Simulation summary

gaseous MgCp(NEt2)⁻, doublet, anion of: (cyclopentadienyl)(diethylamido)magnesium | ωB97X-D3(BJ) (remark: the ion is at best metastable) | smallest magnesium–carbon internuclear separation (central atom to ligand) 2.451 Å | maximum centre-to-ligand Mg–C distance 2.514 Å | Mg-N internuclear distance 1.983 Å | ∠Cp–Mg–N 126 deg